Within r²SCAN, Na3AlP2 in C2/c (-3% (001) biaxial strain) is found to have a hole mass (harmonic mean over directions) of 1.454 m_e, an energy relative to the unstrained cell of 7.625 meV/atom and a mean in-plane stress, positive in tension of -1.799 GPa.
Within mBJ, In3PAs2 in I-4m2 is found to have a hole mass (harmonic mean over directions) of 0.127 m_e.
Within revPBE, AgLi3H8N4 in I-4 (+3% (001) biaxial strain) (remark: doubtful) is found to have a hole mass (harmonic mean over directions) of 2.640 m_e.
Within GGA-PBE, Zn2ZrTiO6 in C2/m (+2% biaxial strain in the (001) plane, other dimensions held) (remark: doubtful) is found to have a hole mass (harmonic mean over directions) of 1.930 m_e and an energy relative to the unstrained cell of 10.17 meV/atom.
Sc2InGaO6 in R3 was studied in GGA-PBEsol (remark: doubtful), where its hole mass (harmonic mean over directions) equals 1.767 m_e.
ordered Sn0.2Si0.8C in I-4m2 (shear strain of +3.38% between the [110] and [001] directions) was studied in GGA-PBE (remark: doubtful), where its hole mass (harmonic mean over directions) equals 0.652 m_e.
Within PBEsol+D3(BJ), In2Ga3Al3N8 in Pm is found to have a hole mass (harmonic mean over directions) of 0.593 m_e.
Within GGA-PBEsol, Ca2ZrTiO6 in I4/m (remark: doubtful) is found to have a hole mass (harmonic mean over directions) of 0.724 m_e.
Si2P2O in Cmc21 (-1% (001) biaxial strain) was studied in PBE+D4, where its hole mass (harmonic mean over directions) equals 0.569 m_e, its energy relative to the unstrained cell equals 1.656 meV/atom and its mean in-plane stress, positive in tension equals -1.393 GPa.
Within GGA-PBE, YLaSi2O7 in C2 (remark: doubtful) is found to have a hole mass (harmonic mean over directions) of 2.342 m_e.
Within vdW-DF-C09, MoSSe in P-6m2 (+3% biaxial strain in the (0001) plane, other dimensions held) (remark: doubtful: the gap is so narrow that the bands may be inverted) is found to have a hole mass (harmonic mean over directions) of 0.716 m_e.
Within GGA-PBE, Li2AuCl3 in P-3m1 is found to have a hole mass (harmonic mean over directions) of 1.218 m_e.
Within RPBE, BaTiO3 in Pm-3m (cell parameters taken from PbTiO3) (remark: doubtful) is found to have a hole mass (harmonic mean over directions) of 1.073 m_e.
Within GGA-PBEsol, KNaBeF4 in P63 (remark: doubtful) is found to have a hole mass (harmonic mean over directions) of 5.744 m_e.
Ba2ScNbO6 in P4/mmm (+3% [110] uniaxial strain) was studied in revTPSS (remark: doubtful), where its hole mass (harmonic mean over directions) equals 1.597 m_e.
Within PBE+D3(BJ), ordered WS1.75Se0.25 in P3m1 (1 GPa) is found to have a hole mass (harmonic mean over directions) of 0.757 m_e.
3R-MoSe2 in R3m (+0.75% biaxial strain in the (0001) plane) was studied in LDA, where its hole mass (harmonic mean over directions) equals 0.844 m_e, its energy relative to the unstrained cell equals 1.445 meV/atom and its mean in-plane stress, positive in tension equals 1.680 GPa. Experimentally, MoSe2 (phase not stated) has a hole mass of 0.67 m_e (monolayer, spin-resolved, lighter of two spin-split valence bands).
HfSiO4 in Fmmm (-2.4% [010] uniaxial strain) was studied in optB88-vdW, where its hole mass (harmonic mean over directions) equals 1.843 m_e.
Within GGA-PBEsol, CsAlO2 in Fd-3m (remark: doubtful) is found to have a hole mass (harmonic mean over directions) of 1.671 m_e.
LaYAl2O6 in R32 (ε = +3.6% along [11-20], all other strain components zero) was studied in r2SCAN+D3(BJ) (remark: doubtful: the cells may differ in a second way, such as a distortion that only some of them made, so their differences needn't come from the stated change), where its hole mass (harmonic mean over directions) equals 1.077 m_e and its energy relative to the unstrained cell equals 14.77 meV/atom.
Al3PAs2 in Imm2 (+1% [010] uniaxial strain) was studied in LDA, where its hole mass (harmonic mean over directions) equals 0.272 m_e, its energy relative to the unstrained cell equals 0.783 meV/atom and its uniaxial stress, positive in tension equals 1.161 GPa.
Within optB88-vdW, SbPO5 in C2/c (+2.4% shear strain between [010] and [100]) is found to have a hole mass (harmonic mean over directions) of 3.798 m_e.
Within GGA-PBEsol, ordered Ba0.5Sr0.5HfO3 in Imm2 (remark: doubtful) is found to have a hole mass (harmonic mean over directions) of 2.312 m_e.
Within PBE+D3(BJ), Al2B4N5As in Amm2 is found to have a hole mass (harmonic mean over directions) of 0.615 m_e.